Simulation summary

1. hexagonal lanthana (P-3m1, #164), aluminum interstitial defect (Al_i): G0W0 from r2SCAN + r2SCAN relaxation energies (remark: r2SCAN misplaces the host's 4f levels; a lower state may be missing; a charge may not be stable; the host's gap may be too narrow; the carriers probably lie mostly on the host's atoms; not converged with the cell's size; not checked against measurements) transition level above valence band (0/-1) 4.96 eV
2. adjacent Hf-on-W and O-on-Se substitution pair in suspended monolayer 2H-WSe2: DFT-HSE06 (remark: depends on the cell's size; such values missed their lab check) transition level above valence band (+1/0) -0.15 eV, transition level below conduction band (+1/0) 2.22 eV, transition level relative to the vacuum level (+1/0) -5.62 eV
3. 3C-silicon carbide, nitrogen interstitial defect (N_i), total magnetic moment 1 μB for q = 0 and 0 μB for q = -1: DD-r2SCAN transition level above valence band (0/-1) 2.41 eV, transition level below conduction band (0/-1) 0.19 eV
4. ZrO2 (Pca21), Ba on Zr's site: DD-RSH-CAM transition level above valence band (0/-2) 2.26 eV, transition level below conduction band (0/-2) 4.22 eV
5. beta-gallium(III) oxide, pair made of a native oxygen interstitial and hafnium substituting for gallium (O_i–Hf_Ga), ground-state structure at each charge state q: DD-r2SCAN (remark: the pair may not be bound; not checked against measurements) transition level above valence band (+2/+1) 1.52 eV, pressure coefficient of the transition level's height above the valence band (+2/+1) -5 meV/GPa, pressure coefficient of the transition level's depth below the conduction band (+2/+1) 50 meV/GPa
6. α-aluminium fluoride, sulfur substituting for fluorine (S_F): DFT-HSE06 (remark: the host's gap may be too narrow; not checked against measurements) transition level above valence band (+3/+1) 2.95 eV, transition level below conduction band (+3/+1) 7.60 eV
7. cubic ordered Ga0.75Al0.25P (P-43m, #215), rhodium substituting for gallium (Rh_Ga), alloy with ordered site occupancies: DFT-HSE06 (remark: less sure for a partly filled d or f shell; a charge may not be stable) transition level above valence band (-1/-2) 2.02 eV, transition level below conduction band (-1/-2) 0.26 eV
8. yttrium aluminum garnet (YAG), gold substituting for yttrium (Au_Y): r2SCAN with HSE06 band edges (remark: spin-orbit coupling matters here, and is left out; less sure for a partly filled d or f shell; the host's gap may be too narrow) transition level above valence band (0/-1) 2.62 eV, transition level below conduction band (0/-1) 3.63 eV, transition level above valence band (-1/-2) 3.78 eV, transition level below conduction band (-1/-2) 2.48 eV
9. GaAlSb2 (P-4m2), Hf on Ga's site, an ordered alloy: DFT-HSE06 (remark: spin-orbit coupling matters here, and is left out; less sure for a partly filled d or f shell; this method missed its lab check) transition level above valence band (+1/0) 0.79 eV, transition level below conduction band (+1/0) 0.30 eV
10. extra Ni atom in amorphous SiOₓ with x = 1.5, average of the lowest-energy sites of the cells: HSE06 on r2SCAN geometries (remark: not checked against measurements; the glass is a bond-switching model) transition level above valence band (0/-1) 3.11 eV
11. cubic ordered AlSb0.75As0.25 (P-43m, #215), beryllium substituting for aluminum (Be_Al), alloy with ordered site occupancies: r2SCAN+rVV10 with HSE06 band edges + a hydrogenic model with r2SCAN's band mass (remark: spin-orbit coupling matters here, and is left out; this method missed its lab check) transition level above valence band (0/-1) 0.06 eV, transition level below conduction band (0/-1) 1.36 eV
12. Mo atom dissolved interstitially in amorphous TeO2, average of the lowest-energy sites of the cells: DFT-r2SCAN (remark: not checked against measurements; a learned potential made the glass; a charge between them is left out, as it didn't stay on the guest) transition level above valence band (+5/0) 1.34 eV